Simulation summary

orthorhombic Pb₅Sn₃Te₈ (space group Cmmm), neutral point defect Va_Pb (site 1 of 3), 32-atom simulation cell, with respect to the elemental phases by r²SCAN+SOC (remark: doubtful: it includes the strain energy of another functional's geometry) => E_form 1.60 eV